Simulation summary

formula, case, theory, remark, transition-state energy relative to the isolated neutral dangling bond and gas-phase HCl [eV]
near-interface Ge dangling bond with three Ge back-bonds at Al2O3/Ge(001), "0.6 Å into the Ge from interface 2, the lower (001) face of Ge against Al2O3, total charge 0, reaction: among the atoms of Ge• + HCl, a step that breaks O-Al, Al-Cl, O-H and Al-Cl and forms Ge-Cl, Ge-H and Al-O", LC-ωPBE, one path at one site in one model; a more direct path may be much lower; not checked against measurements, 1.62